Q: What does r2SCAN give for Ca$_{2}$Pt$_{2}$Al$_{3}$Sn (Cm)?
A: The stiffness matrix element C$_{11}$ is 93.6 GPa, the stiffness matrix element C$_{12}$ is 42.2 GPa, the stiffness matrix element C$_{13}$ is 30.5 GPa, the stiffness matrix element C$_{22}$ is 173 GPa, the stiffness matrix element C$_{23}$ is 78.8 GPa and the stiffness matrix element C$_{33}$ is 128 GPa.

Q: What does r2SCAN+rVV10 give for InSCl (P21/c)?
A: The stiffness matrix element C$_{11}$ is 25.3 GPa, the stiffness matrix element C$_{12}$ is 16.3 GPa, the stiffness matrix element C$_{13}$ is 13.3 GPa, the stiffness matrix element C$_{22}$ is 100 GPa, the stiffness matrix element C$_{23}$ is 25.1 GPa and the stiffness matrix element C$_{33}$ is 58.9 GPa.

Q: What does r2SCAN+U give for Ca2NiPtO6 (P21/c)?
A: The stiffness matrix element C$_{44}$ is 82.6 GPa, the stiffness matrix element C$_{55}$ is 59.2 GPa, the stiffness matrix element C$_{66}$ is 43.8 GPa, the stiffness matrix element C$_{15}$ is 4.4 GPa, the stiffness matrix element C$_{25}$ is 2.4 GPa and the stiffness matrix element C$_{35}$ is -1.1 GPa.

Q: What does r2SCAN give for Ag$_{2}$InSn (Amm2)?
A: The stiffness matrix element C$_{11}$ is 81.9 GPa, the stiffness matrix element C$_{12}$ is 57.8 GPa, the stiffness matrix element C$_{13}$ is 60.9 GPa, the stiffness matrix element C$_{22}$ is 65.7 GPa, the stiffness matrix element C$_{23}$ is 57.9 GPa and the stiffness matrix element C$_{33}$ is 113 GPa.

Task: estimate the r2SCAN result for SrIrZn3 (P4/nmm).
Answer: stiffness matrix element C$_{11}$ 72.6 GPa, stiffness matrix element C$_{12}$ 54.4 GPa, stiffness matrix element C$_{13}$ 57.8 GPa, stiffness matrix element C$_{33}$ 164 GPa, stiffness matrix element C$_{44}$ 19.9 GPa and stiffness matrix element C$_{66}$ 64.8 GPa

Task: estimate the r2SCAN result for Y$_{3}$InC$_{3}$ (Pmma).
Answer: stiffness matrix element C$_{11}$ 129 GPa, stiffness matrix element C$_{12}$ 43.2 GPa, stiffness matrix element C$_{13}$ 55.3 GPa, stiffness matrix element C$_{22}$ 161 GPa, stiffness matrix element C$_{23}$ 48.6 GPa and stiffness matrix element C$_{33}$ 181 GPa

Task: estimate the r2SCAN+rVV10 result for C$_{16}$H$_{17}$ClO$_{2}$Sn (Cc).
Answer: stiffness matrix element C$_{11}$ 13.3 GPa, stiffness matrix element C$_{12}$ 9.5 GPa, stiffness matrix element C$_{13}$ 8.3 GPa, stiffness matrix element C$_{22}$ 17.6 GPa, stiffness matrix element C$_{23}$ 8.9 GPa and stiffness matrix element C$_{33}$ 21.9 GPa

Q: What does r2SCAN+rVV10 give for C14H12ClNO (Pc)?
A: The stiffness matrix element C$_{11}$ is 43.0 GPa, the stiffness matrix element C$_{12}$ is 3.3 GPa, the stiffness matrix element C$_{13}$ is 7.0 GPa, the stiffness matrix element C$_{22}$ is 17.6 GPa, the stiffness matrix element C$_{23}$ is 9.2 GPa and the stiffness matrix element C$_{33}$ is 18.3 GPa.

Task: estimate the r2SCAN result for Ba$_{2}$CuWO$_{6}$ (I4/mmm).
Answer: stiffness matrix element C$_{11}$ 287 GPa, stiffness matrix element C$_{12}$ 90.5 GPa, stiffness matrix element C$_{13}$ 87.0 GPa, stiffness matrix element C$_{33}$ 135 GPa, stiffness matrix element C$_{44}$ 65.9 GPa and stiffness matrix element C$_{66}$ 55.1 GPa

Q: What does r2SCAN+U give for Ca2Fe(PO4)2·4H2O (P-1)?
A: The stiffness matrix element C$_{24}$ is 0.2 GPa, the stiffness matrix element C$_{25}$ is -3.4 GPa, the stiffness matrix element C$_{26}$ is 10.3 GPa, the stiffness matrix element C$_{34}$ is 2.0 GPa, the stiffness matrix element C$_{35}$ is -3.1 GPa and the stiffness matrix element C$_{36}$ is 1.0 GPa.

Task: estimate the r2SCAN result for Chevrel-phase CuMo$_{3}$S$_{4}$ (P$\bar{1}$).
Answer: stiffness matrix element C$_{24}$ 19.1 GPa, stiffness matrix element C$_{25}$ 14.7 GPa, stiffness matrix element C$_{26}$ 1.8 GPa, stiffness matrix element C$_{34}$ 10.9 GPa, stiffness matrix element C$_{35}$ 10.0 GPa and stiffness matrix element C$_{36}$ 2.7 GPa

Q: What does r2SCAN give for La$_{3}$NiInS$_{7}$ (P6$_{3}$)?
A: The stiffness matrix element C$_{11}$ is 95.9 GPa, the stiffness matrix element C$_{12}$ is 30.8 GPa, the stiffness matrix element C$_{13}$ is 42.3 GPa, the stiffness matrix element C$_{33}$ is 79.1 GPa and the stiffness matrix element C$_{44}$ is 28.5 GPa.

Task: estimate the r2SCAN result for CaLa$_{2}$RhO$_{6}$ (P2$_{1}$/c).
Answer: stiffness matrix element C$_{44}$ 61.2 GPa, stiffness matrix element C$_{55}$ 50.7 GPa, stiffness matrix element C$_{66}$ 83.2 GPa, stiffness matrix element C$_{15}$ 1.6 GPa, stiffness matrix element C$_{25}$ 4.6 GPa and stiffness matrix element C$_{35}$ -8.6 GPa

Task: estimate the r2SCAN+rVV10 result for La4Bi2Sb (I-42d).
Answer: stiffness matrix element C$_{11}$ 101 GPa, stiffness matrix element C$_{12}$ 20.7 GPa, stiffness matrix element C$_{13}$ 25.5 GPa, stiffness matrix element C$_{33}$ 104 GPa, stiffness matrix element C$_{44}$ 22.7 GPa and stiffness matrix element C$_{66}$ 23.3 GPa

Task: estimate the r2SCAN result for CaIrO$_{4}$ (P2$_{1}$).
Answer: stiffness matrix element C$_{11}$ 212 GPa, stiffness matrix element C$_{12}$ 102 GPa, stiffness matrix element C$_{13}$ 63.4 GPa, stiffness matrix element C$_{22}$ 182 GPa, stiffness matrix element C$_{23}$ 90.1 GPa and stiffness matrix element C$_{33}$ 187 GPa

Task: estimate the r2SCAN+rVV10 result for C$_{26}$H$_{20}$N$_{4}$O$_{18}$Tb$_{2}$ (P$\bar{1}$).
Answer: stiffness matrix element C$_{44}$ 10.0 GPa, stiffness matrix element C$_{55}$ 9.3 GPa, stiffness matrix element C$_{66}$ 10.1 GPa, stiffness matrix element C$_{14}$ -1.3 GPa, stiffness matrix element C$_{15}$ -2.4 GPa and stiffness matrix element C$_{16}$ 4.1 GPa

Q: What does r2SCAN give for gadolinium tungstate (Pbcn)?
A: The stiffness matrix element C$_{11}$ is 39.8 GPa, the stiffness matrix element C$_{12}$ is 12.4 GPa, the stiffness matrix element C$_{13}$ is 14.4 GPa, the stiffness matrix element C$_{22}$ is 69.9 GPa, the stiffness matrix element C$_{23}$ is 47.9 GPa and the stiffness matrix element C$_{33}$ is 75.7 GPa.

Task: estimate the r2SCAN result for MgHfAu$_{4}$ (C2/m).
Answer: stiffness matrix element C$_{11}$ 238 GPa, stiffness matrix element C$_{12}$ 112 GPa, stiffness matrix element C$_{13}$ 97.2 GPa, stiffness matrix element C$_{22}$ 158 GPa, stiffness matrix element C$_{23}$ 118 GPa and stiffness matrix element C$_{33}$ 172 GPa

Q: What does r2SCAN give for CaCu$_{2}$F$_{9}$ (P321)?
A: The stiffness matrix element C$_{11}$ is 47.9 GPa, the stiffness matrix element C$_{12}$ is 8.4 GPa, the stiffness matrix element C$_{13}$ is 25.3 GPa, the stiffness matrix element C$_{33}$ is 98.2 GPa, the stiffness matrix element C$_{44}$ is 33.1 GPa and the stiffness matrix element C$_{14}$ is -13.7 GPa.

Task: estimate the r2SCAN result for SrPdGeSi$_{2}$ (I4mm).
Answer: stiffness matrix element C$_{11}$ 129 GPa, stiffness matrix element C$_{12}$ 66.0 GPa, stiffness matrix element C$_{13}$ 62.3 GPa, stiffness matrix element C$_{33}$ 141 GPa, stiffness matrix element C$_{44}$ 51.5 GPa and stiffness matrix element C$_{66}$ 39.6 GPa

Q: What does r2SCAN give for TiRuIrAl (F$\bar{4}$3m)?
A: The stiffness matrix element C$_{11}$ is 453 GPa, the stiffness matrix element C$_{12}$ is 142 GPa and the stiffness matrix element C$_{44}$ is 145 GPa.

Q: What does r2SCAN give for LiZnN (F-43m)?
A: The stiffness matrix element C$_{11}$ is 298 GPa, the stiffness matrix element C$_{12}$ is 43.8 GPa and the stiffness matrix element C$_{44}$ is 78.2 GPa.

Task: estimate the r2SCAN result for SrAg$_{3}$F$_{6}$ (Cmmm) (remark: elastically unstable).
Answer: stiffness matrix element C$_{44}$ 12.0 GPa, stiffness matrix element C$_{55}$ -6.5 GPa and stiffness matrix element C$_{66}$ 12.2 GPa

Q: What does r2SCAN give for Ca$_{3}$YPd$_{4}$ (P4/mmm)?
A: The stiffness matrix element C$_{11}$ is 106 GPa, the stiffness matrix element C$_{12}$ is 49.7 GPa, the stiffness matrix element C$_{13}$ is 43.2 GPa, the stiffness matrix element C$_{33}$ is 99.8 GPa, the stiffness matrix element C$_{44}$ is 26.4 GPa and the stiffness matrix element C$_{66}$ is 29.0 GPa.

Task: estimate the r2SCAN result for Fe$_{2}$CoSn$_{3}$ (Cmmm).
Answer: stiffness matrix element C$_{44}$ 35.7 GPa, stiffness matrix element C$_{55}$ 42.5 GPa and stiffness matrix element C$_{66}$ 50.0 GPa

Task: estimate the r2SCAN+rVV10 result for NaBrO2·3H2O (P-1).
Answer: stiffness matrix element C$_{45}$ -0.5 GPa, stiffness matrix element C$_{46}$ 1.2 GPa and stiffness matrix element C$_{56}$ 1.9 GPa

Q: What does r2SCAN give for Ti$_{3}$VZn$_{2}$ (P4/mmm)?
A: The stiffness matrix element C$_{11}$ is 144 GPa, the stiffness matrix element C$_{12}$ is 110 GPa, the stiffness matrix element C$_{13}$ is 103 GPa, the stiffness matrix element C$_{33}$ is 158 GPa, the stiffness matrix element C$_{44}$ is 96.3 GPa and the stiffness matrix element C$_{66}$ is 83.1 GPa.

Q: What does r2SCAN give for TaNi3Pt4 (I4/mmm)?
A: The stiffness matrix element C$_{11}$ is 344 GPa, the stiffness matrix element C$_{12}$ is 193 GPa, the stiffness matrix element C$_{13}$ is 188 GPa, the stiffness matrix element C$_{33}$ is 324 GPa, the stiffness matrix element C$_{44}$ is 121 GPa and the stiffness matrix element C$_{66}$ is 145 GPa.

Task: estimate the r2SCAN result for TiV2Se4 (C2/m).
Answer: stiffness matrix element C$_{11}$ 124 GPa, stiffness matrix element C$_{12}$ 35.8 GPa, stiffness matrix element C$_{13}$ 42.5 GPa, stiffness matrix element C$_{22}$ 128 GPa, stiffness matrix element C$_{23}$ 57.8 GPa and stiffness matrix element C$_{33}$ 135 GPa

Task: estimate the r2SCAN result for Co3InSn2 (P6/mmm).
Answer: stiffness matrix element C$_{11}$ 197 GPa, stiffness matrix element C$_{12}$ 80.4 GPa, stiffness matrix element C$_{13}$ 51.7 GPa, stiffness matrix element C$_{33}$ 228 GPa and stiffness matrix element C$_{44}$ 63.9 GPa

Q: What does r2SCAN give for HfRhSi (Pnma)?
A: The stiffness matrix element C$_{44}$ is 121 GPa, the stiffness matrix element C$_{55}$ is 119 GPa and the stiffness matrix element C$_{66}$ is 128 GPa.

Q: What does r2SCAN give for SnIrSe (P2$_{1}$/c)?
A: The stiffness matrix element C$_{46}$ is -20.8 GPa.